Na2TiF6 (sodium hexafluorotitanate) (space group P-31m), S_{F} center, 1 of 18 replaced | r2SCAN meta-GGA | total spin moment m_s of the cell: 1 Bohr magnetons | max. atomic spin moment m_s: 0.661 Bohr magnetons
W6S8Te3Se (space group Cm) | rev-vdW-DF2 | V/N: 20.5 Å³/atom